DFT results

Calculations on P63/mmc InGaO3(11-20) on Fd-3m Ge(110) with r²SCAN+rVV10 yield an interface separation energy of 1.41 J/m2, a minimum distance across the interface d_min of 1.84 Å and an interface dipole (ID) of -0.839 eV.